Computed values

When C2H4(ads) → CH2CH(ads) + H(ads) on Rh(111) at a C precoverage of 4.0 nm⁻² (1.01 nm² surface supercell) is calculated with r2SCAN+rVV10//rev-vdW-DF2 (remark: the same calculation in rev-vdW-DF2 missed its lab check on clean surfaces' barriers; the slab's lower magnetic state isn't used), the transition-state energy relative to the adsorbed reactant is 0.57 eV, the reverse barrier height, E_b,rev, from products at infinite separation on the surface is 0.45 eV and the TS energy shift, covered minus clean surface, gas-referenced is 0.31 eV. When the reaction Ru(PhEt)(chd)* → Ru(cyclo[C(CHCH3)CHCHCHCHCH])(chd)* + H* on Ru(0001) precovered with 5.0 O per nm² (1.59 nm² cell, PhEt: ethylbenzene, chd: 1,3-cyclohexadiene) is calculated with optB88-vdW//rev-vdW-DF2 (remark: the same calculation in rev-vdW-DF2 missed its lab check on clean surfaces' barriers), the transition-state energy relative to the adsorbed reactant is 0.47 eV and the TS energy shift, covered minus clean surface, gas-referenced is 0.19 eV. When the reaction CC(O)CCO* → 2 CCO* on Mo(321) is calculated with optB88-vdW//rev-vdW-DF2 (remark: the same calculation in rev-vdW-DF2 missed its lab check), the transition-state energy relative to the adsorbed reactant is 1.05 eV. We ran rev-vdW-DF2 on *SiCl2CH3 → *SiClCH3 + *Cl over Ir(111) (remark: this method missed its lab check) and found that its transition-state energy relative to the adsorbed reactant is 0.28 eV. When the cleavage of adsorbed SiBrCl into adsorbed SiBr and one Cl adatom on the Si-terminated (021) face of TiSi2 in the C49 structure (lattice constants ordered a < c < b) is calculated with rev-vdW-DF2 (remark: this method missed its lab check), the transition-state energy relative to the adsorbed reactant is 0.40 eV. When the decomposition of adsorbed SiClN(C(CH3)(NCH3))(CH3) to adsorbed SiN(C(CH3)(NCH3))(CH3) and an adsorbed chlorine atom on Si-terminated MnP-type RhSi(011) (lattice parameters b < a < c) is calculated with r2SCAN+rVV10//rev-vdW-DF2 (remark: the same calculation in rev-vdW-DF2 missed its lab check; the saddle has no imaginary mode on a rigid slab), the transition-state energy relative to the adsorbed reactant is 0.33 eV. We ran optB88-vdW//rev-vdW-DF2 on the reaction Mo(NH2)Br4* → MoBr4* + NH2* on Mo/N-terminated β-Mo2N(001) (remark: the same calculation in rev-vdW-DF2 missed its lab check) and found that its transition-state energy relative to the adsorbed reactant is 0.80 eV. We ran r2SCAN+rVV10//rev-vdW-DF2 on CH2CCH_ad → CHCCH_ad + H_ad on PtSi (011) (Si-terminated, axes b < a < c) (remark: the same calculation in rev-vdW-DF2 missed its lab check) and found that its transition-state energy relative to the adsorbed reactant is 1.05 eV.